Simulation summary

the D019 Fe3Ge(10-10) surface (4.4 Å film) was studied in r²SCAN, where its WF equals 4.72 eV.

Within GGA-PBEsol, the Mo4Rh5Zn(110) surface (P4/mmm, no. 123) (7.7 Å film) is found to have a WF of 4.69 eV.

Within HSE06, the Zr2TiCu(110) surface (P4/mmm, no. 123) (6.5 Å film) is found to have a WF of 3.78 eV.

Within LDA, a two-dimensional (2D) nanosheet of Mo2ReSe6 (Cm, no. 8) (2 layers) is found to have a WF of 4.29 eV.

Within HSE06, the (10-10) surface plane of kotulskite (PdTe) (P6_3/mmc, no. 194) (3.6 Å film) is found to have a WF of 4.91 eV.

Within HSE06, the CrAl8(001) surface (I4/mmm, no. 139) (7.8 Å film) is found to have a WF of 4.41 eV.

The (100) surface of MgLa2P2 (P4/mbm) (11.5 Å film) was studied in r²SCAN, where its WF equals 3.08 eV.

Within HSE06, a (001) film of Pt2Cu (about 11 Å thick, with Al for the outermost Pt) is found to have a WF of 4.57 eV.

Within vdW-DF2, the (101) surface of SrNi2Ge2 (I4/mmm) (3.8 Å film) (remark: doubtful) is found to have a WF of 4.60 eV.

the CuAl4(10-11) surface (R-3m, no. 166) (9.7 Å film) was studied in HSE06, where its WF equals 4.16 eV.

Within GGA-PBEsol, the CeAgSi2(001) surface (Cmcm, no. 63) (8.3 Å film) is found to have a WF of 3.89 eV.

the CoMoAs2(10-10) surface (P6_3/mmc, no. 194) (5.9 Å film) was studied in r²SCAN, where its WF equals 4.75 eV.

the La3ZnIn2(10-10) surface (P-3m1, no. 164) (14.1 Å film) was studied in GGA-PBEsol, where its WF equals 3.13 eV.

Within SOGGA, the Hf4Zr2CN5(010) surface (C2/m, no. 12) (14.5 Å film) is found to have a WF of 3.08 eV.

the SrMg3La2(110) surface (P4/mmm, no. 123) (11.3 Å film) was studied in v2-sregTM, where its WF equals 3.06 eV.

Within r²SCAN, the Mg3Rh2Zn4(100) surface (C2/m, no. 12) (8.3 Å film) is found to have a WF of 3.78 eV.

A (110)-cut slab of Hf2NbGa (about 7 Å thick, with Zn for the outermost Ga) was studied in HSE06, where its WF equals 4.32 eV.

the RuB(110) surface (I4_1md, no. 109) (7.0 Å film) was studied in optPBE-vdW, where its WF equals 4.54 eV.

Within BLYP, a (101)-cut slab of TiAg (about 14 Å thick) is found to have a WF of 3.48 eV.

Within r2SCAN+SOC, the SrPt2Si(11-20) surface (P6_222, no. 180) (4.1 Å film) is found to have a WF of 3.08 eV.

Within r²SCAN, the Sc4Te4Se(110) surface (C2/m, no. 12) (3.8 Å film) is found to have a WF of 4.03 eV.

Within r²SCAN, the Sc3TaNb2C6(010) surface (C2/m, no. 12) (9.5 Å film) is found to have a WF of 3.44 eV.

the ScAsTe(010) surface (Pnma, no. 62) (3.9 Å film) was studied in r2SCAN+SOC, where its WF equals 4.85 eV.

Within LDA, the BaAg2BSe4(100) surface (I-42m, no. 121) (10.2 Å film) is found to have a WF of 5.26 eV.